At the PBEsol level, O3-RhNaO2 (remark: doubtful) shows a hole mass (harmonic mean over directions) of 8.783 m_e.
According to AM05, tetragonal GeS2 in I-42d, tetragonal (remark: doubtful) has a hole mass (harmonic mean over directions) of 0.615 m_e.
At the PBE level, CuAu-ordered GaInP2 in P-4m2, tetragonal ((001) in-plane biaxial strain of -1%) shows a hole mass (harmonic mean over directions) of 0.174 m_e.
According to PBEsol, PbAs2O6 in P-31m, trigonal has a hole mass (harmonic mean over directions) of 0.611 m_e.
At the rSCAN level, sphalerite-type CdSe (uniaxially strained by -1.6% along [001]) shows a hole mass (harmonic mean over directions) of 0.218 m_e, an energy relative to the unstrained cell of 0.564 meV/atom and a uniaxial stress, positive in tension of -0.379 GPa. When unstrained CdSe (P63mc) is measured, the hole mass is 0.6 m_e.
According to LDA, Ba4S3O in Pm-3m has a hole mass (harmonic mean over directions) of 1.107 m_e, a shear modulus (Hill average) of 30.10 GPa, a Young's modulus (Hill average) of 76.13 GPa, a highest zone-centre vibration of the computed cell of 202.1 cm⁻¹, a Poisson's ratio (Hill average) of 0.265 and a longitudinal speed of sound in a polycrystal of 4.447 km/s.
According to r²SCAN, B3Sb2As in Imm2, orthorhombic has a hole mass (harmonic mean over directions) of 0.204 m_e.
At the r²SCAN level, perovskite KMgF3 in Pm-3m (remark: doubtful) shows a hole mass (harmonic mean over directions) of 2.555 m_e.
At the MS2 level, Cs2AgSbCl6 double perovskite in Fm-3m (at 4 GPa) shows a hole mass (harmonic mean over directions) of 0.332 m_e.
According to revTPSS, Al2GaBN4 in I-42m, tetragonal ((100) in-plane biaxial strain of -0.8%) has a hole mass (harmonic mean over directions) of 0.573 m_e, an energy relative to the unstrained cell of 1.447 meV/atom and a mean in-plane stress, positive in tension of -2.908 GPa.
At the rSCAN level, cubic perovskite CdCsF3 in Pm-3m, cubic (remark: doubtful) shows a hole mass (harmonic mean over directions) of 1.041 m_e.
According to r2SCAN+D3(BJ), 2H-SnS2 in P-3m1, trigonal ((0001)-plane biaxial strain: -1.5%, cell clamped out of plane) has a hole mass (harmonic mean over directions) of 0.588 m_e, an energy relative to the unstrained cell of 6.369 meV/atom and a mean in-plane stress, positive in tension of -2.784 GPa.
At the GFN1-xTB (tight binding) level, B4PN3 in P-43m shows a hole mass (harmonic mean over directions) of 0.557 m_e, a shear modulus (Hill average) of 240.7 GPa, a Young's modulus (Hill average) of 566.7 GPa, a highest zone-centre vibration of the computed cell of 1081 cm⁻¹, an energy of mixing from BP and BN in the F-43m structure of 416.8 meV/atom and a Poisson's ratio (Hill average) of 0.177.
According to PBE+D3(BJ), cubic AlAs (+1% axial strain along [001] at fixed cross-section) has a hole mass (harmonic mean over directions) of 0.234 m_e, an energy relative to the unstrained cell of 0.779 meV/atom and a uniaxial stress, positive in tension of 1.089 GPa.
At the LDA level, Al3PSb2 in I-4m2, tetragonal shows a hole mass (harmonic mean over directions) of 0.212 m_e.
According to WC, CdZnSe2 in P-4m2 has a hole mass (harmonic mean over directions) of 0.160 m_e.